DFT results

Calculations on CoPdSbAs (space group Pmm2) (+1.2% biaxial strain in the (001) plane) with r2SCAN yield a unit-cell edge length a of 3.817 Å, a b of 5.430 Å, a c lattice constant of 6.627 Å, a mass density of 8.755 g cm⁻³, a mean nearest-neighbour distance of 2.500 Å and a distance from palladium to the closest atom in its first coordination shell of 2.639 Å.
With r2SCAN, we obtain for a sheet of TaTeSe a heat of formation of -0.63 eV/atom.
Calculations on fcc ScH2 ((001) in-plane biaxial strain of +3%) with r2SCAN yield a lowest zone-centre optic mode frequency (negative when imaginary) of 937.0 cm⁻¹.
Calculations on InAl3O6 (space group No. 12) with MACE-MPA-0 (machine-learned potential) yield an atomic volume of 11.1 Å3/atom.